At the HISS level, Cd4Zn4S5Te3 (P3m1) shows a calculated largest gap near E_F of 0.945 eV and a calculated E_gap (HOMO-LUMO) of 0.945 eV.

According to AM05, BaLaNSe (Pca21) has a calculated band gap E_g of 1.3 eV.

At the r2SCAN+rVV10 level, a free-standing 2D crystal of C3NH5Br (P-1) (2-layer-thick film) shows a m_h* (harmonic average over directions) of 6.208 m_e.

At the DFT-PBEsol level, the (1 0 0) face of Y2Te3 (Fddd) (8.6 Å thick layer) shows an electron affinity of 4.2 eV.

At the DFT-r2SCAN level, Bi3Sb3Te8 (C2/m) shows a V/N of 35 Å^3/atom.

At the WC level, Y5Zn (P4/mmm) shows a calculated band gap E_g of 0.0 eV.

At the SevenNet-l3i5+D3(BJ) (machine-learned potential) level, SrPbScBiO6 (R3) (remark: doubtful: the cell and its end members may not have kept one structure) shows a ΔH_mix relative to Sr2ScBiO6 (R-3) and Pb2ScBiO6 (R-3) of 0.196 meV/atom.

At the DFT-PBEsol level, Al4Zr4TeSe3 (I4mm) shows a V/N of 21 Å^3/atom.